Computed values

HSE06+BSE gives SrGa2Ge2O8 [P-3, trigonal] an Eb (lowest direct exciton) of 0.753 eV, an energy of the first bright exciton of 4.298 eV and a refractive index at 589 nm including excitonic effects of 1.771. PET-OMat-S (machine-learned potential) gives GaBP2 [P-4m2, tetragonal] (+2.4% biaxial strain in the (110) plane, other dimensions held) a ΔE vs. the undeformed cell of 14.18 meV per atom and an average of the two in-plane principal stresses (tension taken as positive) of 5.635 GPa. TASK predicts that YAgS2 [P-42_1m, tetragonal] has an electron band mass of 0.49 m0. PET-MAD-S 1.6 (machine-learned potential) predicts that In2AlAs3 [P-3m1, trigonal] has a frequency of the lowest Γ-point optical mode (negative values denote imaginary frequencies) of 52.69 cm^-1.